Simulation summary

Formula	Symmetry	Case	Method	Remark	Result	expt.
LaZrCo2Si2	P-3m1	-	GGA-PBEsol	-	DOS within ~0.2 eV of EF 0.795 states/eV per atom; arithmetic mean of the Voigt and Reuss shear moduli 61.51 GPa; E_VRH 158.0 GPa; elastic constant C11 224.2 GPa; elastic constant C12 78.72 GPa; elastic constant C13 77.83 GPa	-
triclinic Na2AsPS4	P1	-	r²SCAN	without LO-TO splitting	highest-frequency Γ mode without LO–TO splitting 511 cm⁻¹	-
tetragonal Cu2SiO4	I-42d	+1.6% (001) biaxial strain, out-of-plane dimension fixed	GGA-PBEsol	doubtful; without LO-TO splitting	highest-frequency Γ mode without LO–TO splitting 817 cm⁻¹	-
monoclinic Ta2VFeCo2	C2/m	-	MACE-MPA-0 (machine-learned potential)	-	formation energy per atom -0.24 eV atom⁻¹	-
NaCl-type BaO	-	at 2 GPa	TASK	-	calculated VBM–CBM gap 3.24 eV	BaO (Fm-3m) at ambient pressure: band gap = 4.2 eV (single crystal)
tetragonal Y3Au2Si	P4/mmm	-	r²SCAN	-	formation energy per atom -0.81 eV atom⁻¹	-
Mg2C3	Pnnm	-1.2% biaxial strain in the (001) plane	PET-OMat-S (machine-learned potential)	-	total energy per atom referenced to zero strain 2.236 meV atom⁻¹; ⟨σ∥⟩ (tension positive) -2.216 GPa	-
ZnHg3S4	R3m	-	MACE-MPA-0 (machine-learned potential)	-	elastic constant C44 14.93 GPa; polycrystalline Poisson's ratio ν (Hill average) 0.352; longitudinal wave speed cL in a polycrystal 3.359 km s⁻¹; transverse acoustic velocity vT in polycrystalline form 1.604 km s⁻¹; elastic-constant Debye temperature TD 182.9 K	-
tetragonal BaSnN2	P4/nmm	-	PET-MAD-S 1.6 (machine-learned potential)	-	formation energy per atom -0.43 eV atom⁻¹	-
tetragonal WRuIr2	P4/mmm	-	HSE	-	calculated VBM–CBM gap 0.00 eV	-
La2W4SiGe3C2	I4mm	+0.8% uniaxial strain along [110]	revTPSS	-	DOS within ~0.4 eV of EF 0.450 states/eV per atom	-
monoclinic Li2ThSnSe4	P2/m	biaxially strained by -1% in the (001) plane	GGA-PBEsol	-	total energy per atom referenced to zero strain 1.112 meV atom⁻¹; ⟨σ∥⟩ (tension positive) -0.751 GPa	-
monoclinic MgCdRh2Ge	Cm	-	DFT-LDA	-	DOS within ~0.4 eV of EF 0.428 states/eV per atom	-
LiYPdSn	F-43m	-	BEEF-vdW	-	calculated direct band gap 0.802 eV	-
tetragonal RuSn2	I4/mcm	biaxially strained by -2% in the (110) plane	PET-OMAD-S (machine-learned potential)	-	minimum optical phonon frequency ω_min at the Γ point (imaginary modes negative) 83.61 cm⁻¹	-
trigonal Ag3ZnAl6	P-3m1	-	r²SCAN	-	volume 16.2 Å3/atom	-
Mg2ZnO3	I4/mmm	-2.4% uniaxial strain along [110]	HSE	-	calculated VBM–CBM gap 4.28 eV	-
orthorhombic Rb2LiBi	Cmcm	-	GGA-PBEsol	without LO-TO splitting	highest-frequency Γ mode without LO–TO splitting 407 cm⁻¹	-
monoclinic Ag2CdSnSe3S	Pm	-	GGA-PBEsol	-	transverse acoustic velocity vT in polycrystalline form 1.362 km s⁻¹; elastic-constant Debye temperature TD 154.3 K	-
orthorhombic Na2ZnCl4	Cmmm	-	HISS+SOC	-	calculated direct band gap 6.412 eV	-
La4Se5S	Pm	-	DD-RSH-CAM	-	calculated VBM–CBM gap 1.73 eV	-
Sr2Ca4TeSe5	C2	-	MS0	-	harmonic average of the effective mass of holes over crystal directions 0.470 mₑ; mixing energy relative to SrCa2Te3 and SrCa2Se3 in the Immm structure 14.04 meV atom⁻¹	-
trigonal InAl3N4	P3m1	-	HSE03	-	calculated direct band gap 2.353 eV	-
orthorhombic Mg3ZnS2Te2	Pmm2	-	PET-MAD-S 1.6 (machine-learned potential)	-	volume 26.7 Å3/atom	-
trigonal W4S3Se5	P3m1	+2.4% (0001) biaxial strain, out-of-plane dimension fixed	r²SCAN+D3(BJ)	-	minimum optical phonon frequency ω_min at the Γ point (imaginary modes negative) 14.56 cm⁻¹	-
Zn2Ge	Fm-3m	-	WC	-	volume 17.5 Å3/atom	-
triclinic Ga4Se3S5	P1	biaxially strained by +2.4% in the (001) plane	GGA-PBEsol	without LO-TO splitting	highest-frequency Γ mode without LO–TO splitting 376 cm⁻¹	-
tetragonal Mo2TiC3	I4/mmm	-	vdW-DF2	-	DOS within ~0.2 eV of EF 0.516 states/eV per atom	-
CrB-type YSi	Cmcm	-1.5% uniaxial strain along [010]	HSE	-	DOS within ~0.2 eV of EF 0.415 states/eV per atom; mean Fermi speed 5.524 10⁵ m/s; total energy per atom referenced to zero strain 3.062 meV atom⁻¹; uniaxial stress (+ tensile, − compressive) -3.117 GPa	-
t-HfO2	-	biaxially strained by -1.2% in the (001) plane	PET-OMAD-S (machine-learned potential)	-	total energy per atom referenced to zero strain 5.692 meV atom⁻¹; ⟨σ∥⟩ (tension positive) -7.176 GPa	-
Mg2Cd5STe6	R3m	-1.2% biaxial strain in the (0001) plane	GGA-PBEsol	-	total energy per atom referenced to zero strain 2.084 meV atom⁻¹; ⟨σ∥⟩ (tension positive) -0.866 GPa	-
cubic Ni3Si	Pm-3m	+2% uniaxial deformation along [110], cell otherwise fixed	r²SCAN	-	calculated VBM–CBM gap 0.00 eV	unstrained Ni3Si (Pm-3m): band gap = 0 eV (metallic, no gap)